DFT results

## Sb2Ga2STe3Se2 (space group Cm)
optB88-vdW results
remark: doubtful: it includes the strain energy of another functional's geometry
mixing energy relative to Sb2Ga2SSe5 and Sb2Ga2STe5 in the Cm structure: 20.52 meV per atom